compound; case; method; remark; base-10 logarithm of the per-site net rate in s⁻¹ at 150 °C, assuming no competing reactions; base-10 logarithm of the per-site net rate in s⁻¹ at 250 °C, assuming no competing reactions; base-10 logarithm of the per-site net rate in s⁻¹ at 350 °C, assuming no competing reactions
amorphous SiO2 film surface with an areal OH density of 4.1/nm²; "reaction O-H* + RuCp2 → O-Ru(C5H5)* + CpH (RuCp2 = bis(cyclopentadienyl)ruthenium) at a full inhibitor layer of trimethoxy(propyl)silane (bound by Si(nPr)(OMe)3 + H* → SiC5H13O2* + CH4O; 2.8 per nm²), less one molecule per cell,, lateral cell area 1.45 nm², under 10 Pa of gas"; transition-state theory on r2SCAN+rVV10; "not checked against measurements; one patch of a glass that a learned potential made; the slab has a lower form; with estimated vibrations"; -22.0; -18.0; -15.2